Computed values

According to r2SCAN, Ga2MgTe4 [#82] has a modulus of rigidity of 17 GPa and a Young's modulus E of 42 GPa.
According to r2SCAN, FeAlO5P [#12] has a modulus of rigidity of 51 GPa and a Young's modulus E of 129 GPa.
At the PBE level, Ga3Ni4Co2Nb3 [#164] shows a modulus of rigidity of 36 GPa and a Young's modulus E of 102 GPa.
At the r²SCAN+U level, NaUO3 [Pnma] shows a modulus of rigidity of 58.3 GPa.
According to r²SCAN+rVV10, TlAs [#14] has a modulus of rigidity of 5 GPa and a Young's modulus E of 14 GPa.
According to r2SCAN, NaGeH3 [#160] has a modulus of rigidity of 3 GPa and a Young's modulus E of 7 GPa.
According to r2SCAN, InMgLa [#189] has a modulus of rigidity of 34 GPa and a Young's modulus E of 84 GPa.
At the r²SCAN+rVV10 level, BiTl2NaF6 [#15] shows a modulus of rigidity of 16 GPa and a Young's modulus E of 41 GPa.
At the r²SCAN+rVV10 level, Zn2TlNaF6 [#123] shows a modulus of rigidity of 33 GPa and a Young's modulus E of 88 GPa.
At the PBE level, WMo2B3 [Cmcm] shows a modulus of rigidity of 192 GPa and a Young's modulus E of 479 GPa.
According to r2SCAN, InNaF4 [#143] has a modulus of rigidity of 42.4 GPa and a Young's modulus E of 111 GPa.
According to r2SCAN, B32 InLi has a modulus of rigidity of 20 GPa and a Young's modulus E of 51 GPa.